Calculated properties

- α-cristobalite SiO2(101) with 4.9 single silanols per nm², reaction B-O-H* + Sn(NMe2)4 → B-O-Sn(NMe2)3* + HNMe2 (next cycle's ligand exchange; following O-H* + BCl3 → O-BCl2* + HCl and then O-BCl2* + H2O → O-BCl(OH)* + HCl and then O-BCl(OH)* + H2O → O-B(OH)2* + HCl; the grafted B is bonded to one O of the surface), 1.63 nm² cell: transition-state theory on HSE06-D3(BJ)//r2SCAN+rVV10 with a ωB97M-V cluster correction (remark: r2SCAN+rVV10 missed its lab check on barriers; a lower path may exist; the products lie above the transition state) base-10 logarithm of the forward reaction rate constant (s⁻¹) from the adsorbed complex at 100 °C 6.1, base-10 logarithm of the forward reaction rate constant (s⁻¹) from the adsorbed complex at 200 °C 7.4, base-10 logarithm of the forward reaction rate constant (s⁻¹) from the adsorbed complex at 300 °C 8.2, base-10 logarithm of the forward reaction rate constant (s⁻¹) from the adsorbed complex at 400 °C 8.8